Calculated properties

GGA-PBEsol run on Zr3NiIrPdAl3 (P-6) finished: formation energy from the elements = -0.80 eV/atom
PET-OMat-S (machine-learned potential) run on orthorhombic Rh5Ge2Si (Pbam, No. 55) finished: formation energy from the elements = -0.58 eV/atom
HSE06+D3(BJ) run on monoclinic Ni2VTe3 (P2_1/m, No. 11) (remark: doubtful: it includes the strain energy of another functional's geometry) finished: formation energy from the elements = -0.33 eV/atom
MACE-MPA-0 (machine-learned potential) run on HfMoZr4N6 (Pm) finished: formation energy from the elements = -1.51 eV/atom
MACE-MPA-0 (machine-learned potential) run on orthorhombic ordered Ta1.5Nb0.5Ru3 (Amm2, No. 38) finished: formation energy from the elements = -0.21 eV/atom
MACE-MPA-0 (machine-learned potential) run on monoclinic Zn2Mg2SrO5 (C2/m, No. 12) finished: formation energy from the elements = -2.21 eV/atom
r²SCAN run on BaPb3 (R-3m) finished: formation energy from the elements = -0.51 eV/atom; vs experimental value: formation enthalpy = -176 kJ/mol
r²SCAN+D3(BJ) run on Os2O2BrCl3 (C2) finished: formation energy from the elements = -0.79 eV/atom
r²SCAN+D3(BJ) run on monoclinic InSb3Te6 (Pm, No. 6) finished: formation energy from the elements = -0.20 eV/atom
r²SCAN-L run on monoclinic Y3La3P2As4 (C2, No. 5) (remark: doubtful: it includes the strain energy of another functional's geometry) finished: formation energy from the elements = -1.74 eV/atom
MACE-MPA-0 (machine-learned potential) run on tetragonal AgCoHf4 (P4/mmm, No. 123) finished: formation energy from the elements = -0.18 eV/atom
AM05 run on tetragonal ZnPtRhTi (I-4m2, No. 119) (remark: doubtful: it includes the strain energy of another functional's geometry) finished: formation energy from the elements = -0.81 eV/atom
WC run on orthorhombic SnIn2ZnN4 (Pmm2, No. 25) (remark: doubtful: it includes the strain energy of another functional's geometry) finished: formation energy from the elements = 0.03 eV/atom
HSE run on Sc4Cu4Al4In3Sn (Immm) finished: formation energy from the elements = -0.34 eV/atom
SCAN run on tetragonal InPt2MgBa (I-4m2, No. 119) (remark: doubtful: it includes the strain energy of another functional's geometry) finished: formation energy from the elements = -0.91 eV/atom
r²SCAN run on rhombohedral Pb2CGe (R3m, No. 160) finished: formation energy from the elements = 0.96 eV/atom
r²SCAN run on Y2AuZn (Fm-3m) finished: formation energy from the elements = -0.67 eV/atom
r²SCAN run on cubic BiZnCu (F-43m, No. 216) finished: formation energy from the elements = 0.12 eV/atom
LDA run on hexagonal IrRu3 (P-6m2, No. 187) (remark: doubtful: it includes the strain energy of another functional's geometry) finished: formation energy from the elements = -0.02 eV/atom
r²SCAN run on tetragonal Pd2CrV5 (P-4m2, No. 115) (remark: doubtful) finished: formation energy from the elements = -0.11 eV/atom
LDA run on monoclinic gallium diiodide (GaI2) (C2, No. 5) finished: formation energy from the elements = -0.74 eV/atom
r²SCAN run on monoclinic TiWSiGe3 (C2, No. 5) finished: formation energy from the elements = -0.15 eV/atom
GGA-PBEsol run on monoclinic Ga2InAg8 (Cm, No. 8) finished: formation energy from the elements = -0.04 eV/atom
GGA-PBEsol run on TaCu2Al (P4mm) finished: formation energy from the elements = -0.13 eV/atom